DFT (r2SCAN) gives hexagonal W₂MnFe₃ in #194 a CIE 1976 lightness of 82, an a* value of 2, a CIELAB b* (+ yellow, − blue) of 3 and a C*ab of 4.
DFT (r2SCAN) predicts that CrPd3 in I4/mmm has a CIE 1976 lightness of 81, an a* value of 3, a CIELAB b* (+ yellow, − blue) of 5 and a C*ab of 6.
DFT (r2SCAN) gives tetragonal ZrTiGa in #129 a CIE 1976 lightness of 75, an a* value of 1, a CIELAB b* (+ yellow, − blue) of 1 and a C*ab of 2.
DFT (r2SCAN) predicts that Y6RhCu5 in Cmmm has a CIE 1976 lightness of 70, an a* value of 5, a CIELAB b* (+ yellow, − blue) of 7 and a C*ab of 8.
DFT (r2SCAN) predicts that orthorhombic W₃Pt₁₁ in #38 has a CIE 1976 lightness of 83, an a* value of -1, a CIELAB b* (+ yellow, − blue) of 1 and a C*ab of 1.
DFT (r2SCAN) predicts that monoclinic La₆IrPt₅ in #12 has a CIE 1976 lightness of 78, an a* value of 14, a CIELAB b* (+ yellow, − blue) of 15 and a C*ab of 21.
DFT (r2SCAN) predicts that rhombohedral Ba₂CaPt₇Al₂ in #166 has a CIE 1976 lightness of 79, an a* value of -2, a CIELAB b* (+ yellow, − blue) of 4 and a C*ab of 5.
DFT (r2SCAN) gives monoclinic Ba₂Ir₂Zn₃Ga in #8 a CIE 1976 lightness of 79, an a* value of 0.00, a CIELAB b* (+ yellow, − blue) of 4 and a C*ab of 4.
DFT (r2SCAN) gives tetragonal Mg₅Al₂Sn in #140 a CIE 1976 lightness of 89, an a* value of 0.00, a CIELAB b* (+ yellow, − blue) of -1 and a C*ab of 1.
DFT (r2SCAN) gives orthorhombic ScMgZn₃ in #63 a CIE 1976 lightness of 81, an a* value of 5, a CIELAB b* (+ yellow, − blue) of -1 and a C*ab of 6.
DFT (r2SCAN) predicts that tetragonal Y₅Cu₂Bi in #140 has a CIE 1976 lightness of 72, an a* value of 8, a CIELAB b* (+ yellow, − blue) of 12 and a C*ab of 14.
DFT (r2SCAN) gives TaVP in P-62m a CIE 1976 lightness of 82, an a* value of 0.00, a CIELAB b* (+ yellow, − blue) of 2 and a C*ab of 2.
DFT (r2SCAN) predicts that cubic HfZr₆Zn in #200 has a CIE 1976 lightness of 84, an a* value of -2, a CIELAB b* (+ yellow, − blue) of 5 and a C*ab of 5.
DFT (r2SCAN) gives tetragonal SrCa₂GeN in #123 a CIE 1976 lightness of 49, an a* value of 0.00, a CIELAB b* (+ yellow, − blue) of -15 and a C*ab of 15.
DFT (r2SCAN) predicts that orthorhombic SrMg₂Zn₃ in #63 has a CIE 1976 lightness of 88, an a* value of -1, a CIELAB b* (+ yellow, − blue) of 0.00 and a C*ab of 1.
r²SCAN+rVV10 predicts that hexagonal Ba₂NiAuAs₂ in #187 has a CIE 1976 lightness of 66, an a* value of 1, a CIELAB b* (+ yellow, − blue) of 8 and a C*ab of 8.
DFT (r2SCAN) gives orthorhombic PtZnSn in #62 a CIE 1976 lightness of 85, an a* value of 1, a CIELAB b* (+ yellow, − blue) of 22 and a C*ab of 22.
DFT (r2SCAN) gives cubic Sr₇Ca in #225 a CIE 1976 lightness of 88, an a* value of -5, a CIELAB b* (+ yellow, − blue) of 11 and a C*ab of 12.
DFT (r2SCAN) gives tetragonal Sc₂Mg₂Rh in #139 a CIE 1976 lightness of 79, an a* value of 3, a CIELAB b* (+ yellow, − blue) of 4 and a C*ab of 5.
DFT (r2SCAN) gives orthorhombic Pd₇Cu₂Au₃ in #69 a CIE 1976 lightness of 83, an a* value of 1, a CIELAB b* (+ yellow, − blue) of 6 and a C*ab of 6.
DFT (r2SCAN) predicts that orthorhombic Y₆In₅Ga in #65 has a CIE 1976 lightness of 82, an a* value of 0.00, a CIELAB b* (+ yellow, − blue) of -2 and a C*ab of 2.
DFT (r2SCAN) predicts that tetragonal Mo₂Ga₅ in #127 has a CIE 1976 lightness of 77, an a* value of 4, a CIELAB b* (+ yellow, − blue) of 2 and a C*ab of 4.
DFT (r2SCAN) gives cubic NdRu₄P₁₂ in #204 a CIE 1976 lightness of 72, an a* value of 1, a CIELAB b* (+ yellow, − blue) of 0.00 and a C*ab of 1.
DFT (r2SCAN) predicts that monoclinic Ag₂ZnAl in #8 has a CIE 1976 lightness of 85, an a* value of 0.00, a CIELAB b* (+ yellow, − blue) of -1 and a C*ab of 1.
DFT (r2SCAN) gives beta-ThAs₂ a CIE 1976 lightness of 64, an a* value of 7, a CIELAB b* (+ yellow, − blue) of -10 and a C*ab of 12.
DFT (r2SCAN) gives ScRuRhAl in F-43m a CIE 1976 lightness of 73, an a* value of 5, a CIELAB b* (+ yellow, − blue) of 11 and a C*ab of 12.
DFT (r2SCAN) predicts that monoclinic Y₃Pd₇Ge₄ in #12 has a CIE 1976 lightness of 76, an a* value of 0.00, a CIELAB b* (+ yellow, − blue) of 2 and a C*ab of 2.
DFT (r2SCAN) gives LaZnTl in P63/mmc a CIE 1976 lightness of 77, an a* value of 0.00, a CIELAB b* (+ yellow, − blue) of 4 and a C*ab of 4.
r²SCAN+rVV10 gives tetragonal C₈H₄CuN₄NiS₄ in #131 a CIE 1976 lightness of 39, an a* value of 6, a CIELAB b* (+ yellow, − blue) of -15 and a C*ab of 16.
DFT (r2SCAN) predicts that orthorhombic Co₂Pt in #63 has a CIE 1976 lightness of 86, an a* value of 0.00, a CIELAB b* (+ yellow, − blue) of 1 and a C*ab of 2.
DFT (r2SCAN) gives cubic MgTiPdPt in #216 a CIE 1976 lightness of 72, an a* value of 5, a CIELAB b* (+ yellow, − blue) of -3 and a C*ab of 6.
DFT (r2SCAN) predicts that HfWCr in Imma has a CIE 1976 lightness of 84, an a* value of -2, a CIELAB b* (+ yellow, − blue) of 4 and a C*ab of 4.